Simulation summary

We ran DFT (r2SCAN) on a nanosheet of ordered Sn0.5Ge0.5SSe in P21/m, No. 11 (thickness 1 layer) (remark: doubtful) and found that its valence band maximum below the vacuum level is 6.45 eV.

When the (010) facet of ScBi3Se6 in P21/m, No. 11 (4.0 Å thick layer) is calculated with DFT-PBEsol, the valence band maximum below the vacuum level is 5.57 eV.

We ran BEEF-vdW on the (001) facet of CdS in P42/mnm, No. 136 (10.4 Å thick layer) and found that its valence band maximum below the vacuum level is 6.14 eV. In the lab, CdS (P63mc) shows an ionisation energy of 7.21 eV.

We ran DFT (r2SCAN) on the (010) facet of B4NP2As in Cm, No. 8 (4.6 Å thick layer) and found that its valence band maximum below the vacuum level is 5.88 eV.

We ran TM on the (110) facet of Ba2Hf3O8 in C2/m, No. 12 (5.7 Å thick layer) and found that its valence band maximum below the vacuum level is 4.87 eV.

When the (100) facet of ordered In0.4Al0.6P in C2, No. 5 (13.3 Å thick layer) is calculated with HSEsol, the valence band maximum below the vacuum level is 5.12 eV.

When the (010) facet of Pb4SnSe2Te3 in Imm2, No. 44 (12.6 Å thick layer) is calculated with optB88-vdW, the valence band maximum below the vacuum level is 4.54 eV.

We ran N12-SX on the (110) facet of Cs2CrF6 in Fm-3m, No. 225 (12.6 Å thick layer) and found that its valence band maximum below the vacuum level is 8.36 eV.

We ran hybrid DFT (HSE06) on the (010) facet of PbSnSSe in Cm, No. 8 (10.6 Å thick layer) and found that its valence band maximum below the vacuum level is 5.22 eV.

When the (100) facet of CsAlTe2 in I4/mcm, No. 140 (13.4 Å thick layer) is calculated with hybrid DFT (HSE06), the valence band maximum below the vacuum level is 5.72 eV.

When the (001) surface of Ge2Si3 in C2/c (9.3 Å film, hydrogen-capped) is calculated with LAK, the valence band maximum below the vacuum level is 5.03 eV.

We ran HISS+SOC on a nanosheet of Ta3TeI7 in P63mc, No. 186 (thickness 1 layer) (remark: doubtful) and found that its valence band maximum below the vacuum level is 5.79 eV.

When the (010) facet of Cs2BaCd2O4 in C2/m, No. 12 (7.9 Å thick layer) is calculated with rVV10, the valence band maximum below the vacuum level is 3.70 eV.

When the (100) facet of CaBiO2I in I4mm, No. 107 (8.0 Å thick layer) is calculated with DFT-PBEsol, the valence band maximum below the vacuum level is 5.37 eV.

When the (11-20) facet of ordered In0.25Ga0.75P0.25As0.75 in R3m, No. 160 (10.1 Å thick layer) is calculated with hybrid DFT (HSE06), the valence band maximum below the vacuum level is 5.39 eV.

When the (110) surface of Li2CaI4 in C2/m (17.3 Å film) is calculated with DFT (LDA), the valence band maximum below the vacuum level is 6.66 eV.

We ran DFT (r2SCAN) on the (110) surface of MgCd2Te3 in Cmc21 (9.0 Å film) and found that its valence band maximum below the vacuum level is 5.85 eV.

When a film, in (001) orientation, of ordered Cd0.5Hg0.5Te (~12 Å thick, indexed on the ordered crystal's axes, outermost Te replaced by S) is calculated with WC, the valence band maximum below the vacuum level is 4.94 eV.

We ran TM on the (010) facet of Ag2CdSiS3Te in Cm, No. 8 (7.9 Å thick layer) and found that its valence band maximum below the vacuum level is 5.85 eV.

When the (11-20) facet of CaNiO3 in R-3c, No. 167 (5.3 Å thick layer) is calculated with DFT (r2SCAN), the valence band maximum below the vacuum level is 5.94 eV.

When the (100) facet of CuIrS2 in P2/m, No. 10 (17.7 Å thick layer) is calculated with hybrid DFT (HSE06), the valence band maximum below the vacuum level is 4.22 eV.

When the (001) facet of tetragonal CsTcO4 (7.0 Å thick layer) is calculated with DFT-PBEsol, the valence band maximum below the vacuum level is 7.29 eV.

We ran HISS on the (11-20) facet of ilmenite-type ZnSiO3 in R-3, No. 148 (9.5 Å thick layer) and found that its valence band maximum below the vacuum level is 8.94 eV.

When the (100) facet of Pb4SnS5 in I4/m, No. 87 (18.6 Å thick layer) is calculated with HISS+SOC (remark: doubtful: the cells may differ in a second way, such as a distortion that only some of them made, so their differences needn't come from the stated change), the valence band maximum below the vacuum level is 4.99 eV.